Calculated properties

Task: estimate the r2SCAN result for manganese at the coincidence-lattice interface between Cu(111) and the C-terminated (-1-1-1) face of cubic 3C-SiC (most stable site, one solute atom per 0.72 nm², matched at 13:9 surface cells, rotated by 13.9°, SiC strained by -1.4% and -1.4%) (remark: an idealized interface, with no sites tried inside the SiC).
Answer: smallest Mn-C spacing around the Mn solute 2.22 Å, smallest Mn-Cu spacing around the Mn solute 2.50 Å, smallest Mn-Si spacing around the Mn solute 2.69 Å, QTAIM charge of the Mn solute 0.98 e, Hirshfeld spin moment of the Mn solute 3.88 Bohr magnetons and site volume of the Mn solute from Voronoi tessellation 11.5 Å3

Task: estimate the HSE06 on r²SCAN geometries result for an O atom (bonded to 1 Ga and 2 Zn; 1.82 Å from the defect) at interstitial H (charge -1; as a hydroxyl; nearest metals Ga at 2.3 Å, Ga at 2.3 Å, Zn at 2.4 Å, Zn at 2.5 Å and In at 3.2 Å) in InGaZnO4 quenched into the amorphous state at 270 K ps⁻¹ (remark: such values missed their lab check; a learned potential made the glass; metals trap two of the electrons, and in HSE06 such forms are almost never as stable as charge +1; includes a lasting rearrangement of the glass).
Answer: ¹⁷O quadrupole coupling constant (C_Q) 5.11 MHz